Computed values

Compound	Space group	System	Theory	Remark	Result
CoNbO3	R-3	-	DFT-PBEsol	-	computed electronic band gap 0.34 eV
ZrSi	Pm-3m	-	DFT-PBEsol	-	density of states within about 0.2 eV of the Fermi energy 1.385 states/eV per atom; mean carrier speed at the Fermi energy 3.202 10⁵ m/s; total energy with respect to the Cmcm structure 597.2 meV/atom
Ca$_{4}$TeSeF$_{4}$	Cmmm	biaxially strained by +3% in the (001) plane	DFT-HSE06	-	computed electronic band gap 2.81 eV
Hf3ZrIn2	P-3m1	-	revTPSS	doubtful: it includes the strain energy of another functional's geometry	E$_{mix}$ (ref. Zr$_{2}$In and Hf$_{2}$In, both P63/mmc) 1.191 meV/atom